Simulation summary

Re3KO2N4 (Cm, No. 8) by r2SCAN+rVV10 → density 7.65 g/cm³, energy above competing phases 148 meV/atom, cohesive energy 5.59 eV/atom
europium dibromide (EuBr2) (Fm-3m, No. 225) by r2SCAN+rVV10 → density 5.34 g/cm³, energy above competing phases 31 meV/atom, cohesive energy 4.08 eV/atom [measured: EuBr2 (P4/n): density = 5.44 g/cm³]
H4P3O2Br7 (P1, No. 1) by r2SCAN+rVV10 → density 3.02 g/cm³, energy above competing phases 100 meV/atom, cohesive energy 2.82 eV/atom
ZnZrB2O6 (R-3, No. 148) by PBE → density 4.45 g/cm³, energy above competing phases 50 meV/atom, cohesive energy 6.34 eV/atom
Fe4Ac3LaO12 (C2/m, No. 12) by r2SCAN+U → density 8.16 g/cm³, energy above competing phases 2 meV/atom
Ti3FeS6 (P-31c, No. 163) by r2SCAN → density 3.70 g/cm³, energy above competing phases -7 meV/atom, cohesive energy 5.04 eV/atom
Ir5OsTi2B (P4/nmm, No. 129) by r2SCAN → density 16.98 g/cm³, energy above competing phases 22 meV/atom, cohesive energy 7.29 eV/atom, states at Fermi level 0.27 per eV per atom
Si5N2Te2Cl10 (P1, No. 1) by r2SCAN+D4 → density 2.30 g/cm³, energy above competing phases 86 meV/atom
O3-VLiO2 by r2SCAN+U+rVV10 → density 4.22 g/cm³, energy above competing phases -50 meV/atom [measured: density = 4.4 g/cm³]
Cr2SbO6 (P42/mnm, No. 136) by r2SCAN+U → density 5.75 g/cm³, states at Fermi level 0.25 per eV per atom
In2PtLi2 (Pn-3m, No. 224) by PBE → density 6.38 g/cm³, cohesive energy 3.04 eV/atom, states at Fermi level 0.31 per eV per atom
lutetium oxysulfate (Lu2O2(SO4)) (C2/c, No. 15) by PBE → density 7.60 g/cm³, energy above competing phases 35 meV/atom, cohesive energy 5.95 eV/atom
LiZr2N3 (R3m) by r2SCAN → density 5.17 g/cm³
CoCsBr3 (P63/mmc, No. 194) by r2SCAN+U+rVV10 → density 4.70 g/cm³, energy above competing phases -23 meV/atom
GaNd3O6 (Cmc21, No. 36) by r2SCAN → density 6.65 g/cm³, energy above competing phases -21 meV/atom
Lu3O4I (Cmcm, No. 63) by r2SCAN → density 9.59 g/cm³, energy above competing phases 147 meV/atom, cohesive energy 6.56 eV/atom
Co4Ni3O9 (Imm2, No. 44) by r2SCAN+U → density 6.03 g/cm³, energy above competing phases 118 meV/atom
KGd3S5 (Cmcm) by PBE → density 4.71 g/cm³, energy above competing phases 44 meV/atom, cohesive energy 4.99 eV/atom
ordered Cs0.25Li0.75Cl (I-4m2, No. 119) by r2SCAN → density 2.55 g/cm³, energy above competing phases 29 meV/atom, cohesive energy 3.42 eV/atom
MnLi2F4 (P21/c, No. 14) by r2SCAN+U → density 2.90 g/cm³, energy above competing phases 57 meV/atom
Cs3SbSe3 (P213, No. 198) by r2SCAN+rVV10 → density 4.29 g/cm³, energy above competing phases -77 meV/atom, cohesive energy 3.05 eV/atom
Fe2Ni3LiO8 (Cm, No. 8) by r2SCAN → density 5.13 g/cm³, cohesive energy 4.81 eV/atom
Au3Rb4Sb2 (P-3m1, No. 164) by r2SCAN → density 5.77 g/cm³, cohesive energy 2.50 eV/atom
NaFe4Sb12 (Im-3) by r2SCAN → density 7.23 g/cm³, energy above competing phases 37 meV/atom, cohesive energy 2.97 eV/atom, states at Fermi level 0.35 per eV per atom
CoScGe (Pnma, No. 62) by r2SCAN → density 6.45 g/cm³
Li2Mn3O6 (C2/m) by r2SCAN+U → density 4.41 g/cm³, energy above competing phases 50 meV/atom, states at Fermi level 0.17 per eV per atom
BaPa2O6 (I4/mmm) by r2SCAN → density 8.85 g/cm³, energy above competing phases 34 meV/atom, cohesive energy 7.26 eV/atom
ReSnCl8 (Immm, No. 71) by r2SCAN+rVV10 → density 3.90 g/cm³, cohesive energy 3.18 eV/atom
NiLi3F6 (P1, No. 1) by r2SCAN+U → density 3.39 g/cm³, energy above competing phases 12 meV/atom
Zr4Al3 (P6/mmm) by r2SCAN → density 5.36 g/cm³, cohesive energy 5.30 eV/atom, states at Fermi level 0.466 per eV per atom [measured: density = 5.3 g/cm³ (given as specific gravity)]
CaLiSb (Pnma, No. 62) by r2SCAN → density 3.80 g/cm³, cohesive energy 3.18 eV/atom
RbScCl3 (P63/mmc) by r2SCAN → density 2.88 g/cm³, cohesive energy 3.98 eV/atom, states at Fermi level 0.33 per eV per atom